InNi6Sn (P-6m2, #187), neutral interstitial carbon, 24-atom cell, from the pure elements by GGA-PBEsol => defect formation energy -0.05 eV